{"formula": "ordered BeSn0.5Si0.5P2", "sg": "I-4", "xc": "r2SCAN", "Wulff shape elongation": 1.06, "flatness of the Wulff construction": 1, "weighted surface energy of the Wulff shape [J/m2]": 1.12, "nanoparticle formation energy (size 5 nm) [eV atom⁻¹]": -0.195, "particle sphericity from the Wulff construction": 0.95}
{"formula": "HfIn", "sg": "P4/mmm", "case": "(101) slab", "xc": "r²SCAN+rVV10", "surface formation energy [J/m2]": 1.56}
{"formula": "CoNiAl2", "sg": "P4/mmm", "case": "(111) slab", "xc": "r2SCAN", "surface formation energy [J/m2]": 2.37}
{"formula": "ZrV3O9", "sg": "P-1", "xc": "r²SCAN+U", "atomic volume [Å^3/atom]": 14.5}
{"formula": "ScGe3", "sg": "Cmcm", "xc": "r2SCAN", "lowest antisite pair formation energy [eV]": 2.91}
{"formula": "AgGaO2 (silver gallium oxide)", "sg": "I-42d", "case": "(101) slab", "xc": "r2SCAN", "remark": "perhaps lowered by a distortion", "surface formation energy [J/m2]": 1.24}
{"formula": "La3Pt2Zn3", "sg": "Cmcm", "case": "(010) slab", "xc": "r2SCAN", "WF [eV]": 3.07}
{"formula": "Pb3TiO5", "sg": "Pmmn", "xc": "HSE06", "calculated bandgap [eV]": 3.35}
{"formula": "MgP2", "sg": "Pna21", "case": "scandium-on-phosphorus substitution (Sc_P)", "xc": "the study of a defect (r²SCAN, against HSE06's band edges)", "ΔHf of the defect at EF = E_VBM + Eg/2 in its most favorable growth limit [eV]": 4.31, "mid-gap defect formation energy minimised over sites and allowed chemical potentials [eV]": 4.31}
{"formula": "GdMoO5", "sg": "P21/c", "xc": "r2SCAN", "remark": "the magnetic order is undecided", "largest local moment [μB]": 6.85, "Js [T]": 0.00, "FM stabilisation energy against the most favourable competing order [meV per magnetic atom]": -1}
{"formula": "La2Pd4Al3", "sg": "Cmce", "case": "(130) slab", "xc": "r2SCAN", "surface formation energy [J/m2]": 1.17}
{"formula": "Y3MgO", "sg": "Pm-3m", "xc": "r²SCAN+rVV10", "shear modulus μ [GPa]": 54, "modulus of elasticity in tension [GPa]": 130}
{"formula": "ordered Mg0.8Zn0.2Se", "sg": "P21", "xc": "HSE06", "calculated direct band gap [eV]": 3.46, "calculated band-gap energy (incl. SOC) [eV]": 3.34}
{"formula": "Al2SnI8", "sg": "C2/m", "xc": "HSE06", "calculated direct band gap [eV]": 3.45}
{"formula": "HfRh3B", "sg": "Pm-3m", "xc": "r²SCAN+rVV10", "E_f [eV atom⁻¹]": -0.81}
{"formula": "Lu12NbSb3O28", "sg": "C2/m", "xc": "r²SCANh", "atomic volume [Å^3/atom]": 12.6}